Computed values

Q: What does DFT (r2SCAN) give for an O atom (bonded to 1 Ga and 2 Zn; 3.51 Å from the defect) at interstitial H (charge -1; as a hydroxyl; nearest metals Zn at 2.5 Å, Zn at 2.5 Å, Zn at 2.6 Å, Ga at 2.7 Å and In at 2.8 Å) in amorphous mixed oxide of indium, gallium and zinc in the atomic proportions 1:1:2 (remark: not checked against measurements; a learned potential made the glass; metals trap two of the electrons, and in HSE06 such forms are almost never as stable as charge +1; includes a lasting rearrangement of the glass; without the cell's charged background, about 0.2 eV higher per unit of positive charge; with the core hole its sign may differ)?
A: The initial-state O 1s core-level shift (CLS) from the mean O binding energy in the defect-free film is -0.56 eV and the initial-state ΔBE(O 1s) vs. the same atom without the defect is -0.06 eV.

Task: estimate the HSE06 on r²SCAN geometries result for an O atom (bonded to 2 In and 2 Zn; 3.70 Å from the defect) at an O vacancy holding two H (charge 0; as two H on metals; the missing O was bonded to 3 In and 1 Zn; nearest metals Zn at 2.1 Å, In at 2.2 Å, In at 2.3 Å, In at 2.5 Å and Zn at 3.1 Å) in amorphous mixed oxide of indium, gallium and zinc in the atomic proportions 4:2:3 (remark: such values missed their lab check; a learned potential made the glass).
Answer: oxygen-17 quadrupolar coupling C_Q 3.40 MHz

Q: What does PBEsol with a finer k-mesh on r²SCAN+rVV10 geometries give for (001)-oriented polar orthorhombic Hf0.5Zr0.5O2 (space group Pca2_1) between short-circuited (110)-oriented molybdenum electrodes (8 cation planes thick, ordered alloy, bcc Mo strained to fit the film, abrupt single-domain model, polarization counted from cubic fluorite, with 1/2 O added and 1/2 H added for each outermost cation at its top interface, polarized toward the top interface) (remark: not checked against measurements; includes any change in the interface's reconstruction)?
A: The energy change from the stoichiometric interface (relative to O2 and H2 at 0 K, uncorrected) is -4.51 eV per OH added.

Task: estimate the DFT (r2SCAN) result for Si substituting for Mo at the Σ5 (310)[001] symmetric tilt grain boundary in bcc Mo (one Si atom per 0.31 nm² of boundary, pulled along its normal at 0 K with the lateral lattice held, 52-site bicrystal 5.2 Å across at its narrowest with boundaries 13 Å apart, strain counted from the clean bicrystal's length) (remark: not fully relaxed).
Answer: max. cavity radius r_max (to nearest nucleus, ε = 12%) 2.9 Å and largest lateral slip between neighbouring atoms (at 12% strain) 1.2 Å

Task: estimate the DFT (PBEsol) result for N at the (20-21)[1-210] symmetric tilt grain boundary in hcp Ru (1.39 solute atoms per nm²) (remark: the same calculation in r2SCAN missed its lab check).
Answer: E_seg at the most stable site (reference: most stable site in bulk Ru, negative = bound) -1.32 eV

Q: What does transition-state theory on optB88-vdW//r²SCAN+rVV10 give for the reaction CF3COOH → O2CCF3* + H* (opening one of the surface's Si-N bonds) on amorphous Si3N4 with surface densities of 4.3 NH2 and 4.3 NH per nm² (1.16 nm² periodic slab, gas held at 10 Pa) (remark: r2SCAN+rVV10 missed its lab check on sticking probabilities; its edge-sharing tetrahedra may be unusually reactive; one patch of a glass that a learned potential made; the slab has a lower form; with estimated vibrations)?
A: The Arrhenius activation energy of the reaction from the adsorbed state at 250 °C is 0.08 eV, the log10 k_fwd (k_fwd in s⁻¹, adsorbed reactant) at 250 °C is 11.8, the log10(k_rev/s⁻¹) at 250 °C is 7.1 and the log10 of the one-way (forward) rate per site in s⁻¹ at 250 °C, with no reverse reaction is 4.3.

Task: estimate the rev-vdW-DF2 result for the Ta(CH3)3(NH3)Cl2 adsorbate on an ε-TaN(10-11) slab with N termination (remark: some starts fell apart, so it may be short-lived).
Answer: total net Bader charge summed over the adsorbate atoms -0.67 e, ΔWF on adsorption, 1.12 nm² per adsorbate -0.10 eV and top harmonic vibrational frequency of the adsorbed species 3448 cm-1

Task: estimate the CCSD(T)//ωB97X-D3(BJ) result for the gas-phase electron-impact dissociative ionization TeO(OH) + e⁻ → OH⁺ + TeO + 2e⁻ (remark: not checked against measurements).
Answer: thermodynamic threshold energy at 0 K 15.70 eV

Task: estimate the RPBE//PBE0-D3(BJ) result for the gas-phase reaction Al(CH3CH(CH2)CH3)2(CH2CHCH2) → Al(CH3CH(CH2)CH3)(CH2CHCH2) + CH3CH(CH2)CH3 (remark: not checked against measurements).
Answer: molar reaction enthalpy at 298 K 243.7 kJ mol⁻¹

Task: estimate the r²SCAN+rVV10//rev-vdW-DF2 result for AlCpI adsorbed on Al/Ni-terminated NiAl(110) (remark: the same calculation in rev-vdW-DF2 missed its lab check; some starts fell apart, so it may be short-lived).
Answer: E_form using solid Al and CH4, HI and H2 gases as references 3.80 eV

Task: estimate the HSE06 on r²SCAN geometries result for an In atom (neighbours O at 2.06, 2.07, 2.13, 2.28 and 2.62 Å; nearest metal Zn at 3.10 Å; 2.89 Å from the defect) at interstitial H (charge +1; as a hydroxyl; nearest metals Zn at 2.4 Å, Zn at 2.5 Å, Zn at 2.7 Å, Ga at 2.9 Å and In at 2.9 Å) in amorphous In-Ga-Zn oxide (In:Ga:Zn = 1:3:6) (remark: such values missed their lab check, which had only other elements; a learned potential made the glass; the sign means little, as η is near 1).
Answer: C_Q(¹¹⁵In) -381 MHz and quadrupolar asymmetry parameter ηQ 0.91

Q: What does LAK on r²SCAN geometries give for an In atom (bonded to 5 O; to 6 O without the defect; 2.59 Å from the defect) at an O vacancy holding one H (charge +1; as H on metal; the missing O was bonded to 2 In, 1 Ga and 1 Zn; nearest metals Ga at 1.8 Å, In at 2.2 Å, In at 2.6 Å, Zn at 3.6 Å and Zn at 3.7 Å) in low-density amorphous InGaZnO4 (5.53 g/cm³) (remark: such values missed their lab check, which had only other elements; a learned potential made the glass; includes a lasting rearrangement of the glass)?
A: The C_Q(¹¹⁵In) is -207 MHz.